{"formula": "VRh6Sn intermetallic", "sg": "P4/mmm", "xc": "r2SCAN meta-GGA", "shear modulus [GPa]": 122, "Young's modulus [GPa]": 313, "Poisson ratio": 0.29, "density [g/cm³]": 11.5, "hydrostatic bulk modulus [GPa]": 246, "universal anisotropy index": 0.35}
{"formula": "HgZnO2", "sg": "Pna21", "xc": "r2SCAN meta-GGA", "electrons per atom (filled shells, Hg 5d)": 9.7, "band centre from the valence band top (filled shells, Hg 5d) [eV]": -5.66, "electrons per atom (filled shells, Zn 3d)": 9.9, "band centre from the valence band top (filled shells, Zn 3d) [eV]": -4.25, "electrons per atom (filled shells, O 2p)": 5.3, "band centre from the valence band top (filled shells, O 2p) [eV]": -2.42}
{"formula": "Sr2Eu2SbAsO", "sg": "I4mm", "xc": "r2SCAN+rVV10", "net magnetic moment [μB per atom]": 2.00}
{"formula": "Ag2HgSnSe2S2", "sg": "Fmm2", "xc": "r2SCAN+rVV10", "bulk modulus [GPa]": 52}
{"formula": "barium lanthanum silicide (BaLaSi2)", "sg": "Cmcm", "xc": "r2SCAN meta-GGA", "bulk modulus [GPa]": 44}
{"formula": "chromium hafnium selenide (CrHf3Se6)", "sg": "R-3", "xc": "r2SCAN meta-GGA", "log moment slope with log volume": 0.40, "hydrostatic bulk modulus [GPa]": 45.9}
{"formula": "Y2ThRu3 intermetallic", "sg": "P-3m1", "xc": "r2SCAN meta-GGA", "states at the Fermi level per eV per atom of its element (Y 4d)": 0.25, "states at the Fermi level per eV per atom of its element (Th 6d)": 0.27, "states at the Fermi level per eV per atom of its element (Th 5f)": 0.088, "states at the Fermi level per eV per atom of its element (Ru 4d)": 0.54}
{"formula": "C12H6N4O2S", "sg": "P-1", "xc": "r2SCAN with spin–orbit coupling", "valence spin splitting [meV]": 0.00, "valence spin splitting coefficient α [eV Å]": 0.00, "conduction spin splitting [meV]": 0.00, "conduction spin splitting coefficient α [eV Å]": 0.00}
{"formula": "HfPdZn", "sg": "P-62m", "xc": "r2SCAN meta-GGA", "states at Fermi level with spin-orbit coupling [per eV per atom]": 0.53}
{"formula": "ordered In0.5Al0.5S", "sg": "C2/m", "xc": "r2SCAN+rVV10 shifted to the HSE06 gap", "refractive index at 589 nm (nearly perpendicular to the ab plane)": 2.74, "refractive index at 589 nm (at 3° from b)": 3.00, "refractive index at 589 nm (at 10° from a)": 3.26}
{"formula": "Sc3CSb", "sg": "Cmmm", "xc": "r2SCAN meta-GGA", "field gradient Vzz (C) [×10²¹ V/m²]": -0.43, "field gradient's asymmetry (C)": 0.23, "field gradient Vzz (Sb) [×10²¹ V/m²]": 2.16, "field gradient's asymmetry (Sb)": 0.59, "quadrupole coupling size (Sb) [MHz]": 28.4, "highest NQR line (Sb) [MHz]": 8.03}
{"formula": "vanadium tungsten phosphide (VW3P8)", "sg": "Cm", "xc": "r2SCAN meta-GGA", "mean Bader charge (V) [e]": 1.23, "mean Bader charge (W) [e]": 1.05, "mean Bader charge (P) [e]": -0.55}